| compound | space group | method | enthalpy of formation [eV/atom] |
|---|---|---|---|
| InGa₂Te₃ | C2/m | PET-OMAD-S+D3(BJ) (machine-learned potential) | -0.24 |